Simulation summary

[r2SCAN] Ag8 In3 Sr3 (C2/m): average volume per atom = 23.8 Å3/atom
[r2SCAN+rVV10] RbSnBrCl2 (P21/m): average volume per atom = 32.5 Å3/atom
[r2SCAN] EuY2F8 (Cm): average volume per atom = 13.3 Å3/atom
[r2SCAN] Au4 Ge1 In3 (Pmm2): average volume per atom = 20.5 Å3/atom